* O vacancy with Mg in place of Hf beside it near the interface of amorphous HfO2 on amorphous SiO2, at a depth of 0.3 Å in amorphous HfO₂ from interface 1: HISS (remark: one site in one model; a metastable level in HSE06; the glass itself may hold the carrier; the same calculation in HSE06 missed its lab check) thermodynamic transition level ε(0/-1) relative to the valence band maximum of amorphous HfO₂ 5.95 eV